DFT results

MnFe2Ge3 (space group Cmmm), (010) surface by DFT (r2SCAN) → work function 4.58 eV
S7 Sc5(101) (space group C2/m) by DFT-PBEsol → work function 4.52 eV
Hf1 Os2 Sc1(310) (space group Fm-3m) by DFT (r2SCAN) → work function 3.73 eV
A15 V3Ir (space group Pm-3n), (310) surface by r2SCAN+rVV10 → work function 4.44 eV
Mo6 Nb3 W1(100) (space group P2_1/m) by DFT (r2SCAN) → work function 3.57 eV
ZrSn2 (space group P6222), (10-10) surface by DFT (r2SCAN) → work function 3.86 eV
Co2 Fe7 Lu3(11-26) (space group R-3m) by DFT (r2SCAN) → work function 3.72 eV
In1 N2 Ti3(10-10) (space group P6_3/mmc) by DFT (r2SCAN) → work function 3.55 eV
LaRh3Ge2 (space group P6/mmm), (21-31) surface by r2SCAN+rVV10 → work function 4.15 eV
Au1 Pd5 Te1(001) (space group P4/mmm) by DFT (r2SCAN) → work function 4.84 eV
In2 S1 Sb1(210) (space group P4/mmm) by r2SCAN+rVV10 → work function 4.49 eV
Nb5Si3 (pentaniobium trisilicide) (space group P6_3/mcm), (10-11)-oriented surface by DFT (r2SCAN) → work function 3.88 eV
Hf3 Sb1(110) (space group I-4) by DFT (r2SCAN) → work function 3.56 eV
Al6 Hf1 Li1(110) (space group Fm-3m) by DFT (r2SCAN) → work function 3.88 eV
Ca2 Ge2 Sn1(110) (space group P4/mbm) by DFT (r2SCAN) → work function 3.59 eV
B6 Cr5(111) (space group Cmmm) by DFT (r2SCAN) → work function 5.02 eV
Al4 Mg1 Ni1(010) (space group Cmcm), treated as non-magnetic by DFT (r2SCAN) → work function 4.00 eV
P3 Sc4 Te1(01-18) (space group R-3m) by DFT (r2SCAN) → work function 3.71 eV
Bi4 In1 Pd15(113) (space group P4/mmm) by DFT (r2SCAN) → work function 4.45 eV
MnP-type PdSn(210) by DFT (r2SCAN) → work function 4.49 eV
C1 Ho3 Tl1(310) (space group Pm-3m) by r2SCAN+rVV10 → work function 3.06 eV
Cr1 Si1 Zr1(013) (space group Pnma) by DFT (r2SCAN) → work function 4.02 eV
O1 Pd1 Ti3(100) (space group I4/mcm) by DFT (r2SCAN) → work function 3.21 eV
Nb1 Sn1 Zr1(001) (space group I4/mmm) by DFT (r2SCAN) → work function 3.59 eV
NbCuSi (space group Pnma), (013) surface by DFT (r2SCAN) → work function 4.44 eV
Cu2 Si1(10-10) (space group P-62m) by DFT (r2SCAN) → work function 4.77 eV
Co13 Fe2(310) (space group C2/m) by DFT (r2SCAN) → work function 4.53 eV
Al1 Sc2(11-24) (space group P6_3/mmc) by DFT (r2SCAN) → work function 3.69 eV
Sr1 Zn1(101) (space group Pnma) by DFT (r2SCAN) → work function 2.37 eV
W (space group Pm-3n), (100) surface by DFT (r2SCAN) → work function 4.57 eV; vs experiment: W (Im-3m): work function 4.53 eV (single crystal, (100) face)
Sc5Ge3 (space group P63/mcm), (11-22) surface by r2SCAN+rVV10 → work function 3.58 eV
Fe1 Ni4 Zn3(110) (space group P4/mmm) by DFT (r2SCAN) → work function 4.63 eV